Computed values

| formula | space group | system | method | remark | on-site force constant along the stiffest axis (all other atoms fixed) [eV/Å²] | middle eigenvalue of the on-site force-constant matrix with all other atoms held fixed [eV/Å²] | smallest eigenvalue of the on-site force-constant matrix with all other atoms held fixed [eV/Å²] |
|---|---|---|---|---|---|---|---|
| alpha-alumina | R-3c, #167 | pair made of the O self-interstitial and the O self-interstitial, charge 0, C2 symmetry, atom: the other of the defect's two O, with 1 O and 2 Al as neighbours | r²SCAN | the structure may be metastable in r2SCAN | 56.6 | 27.9 | 6.73 |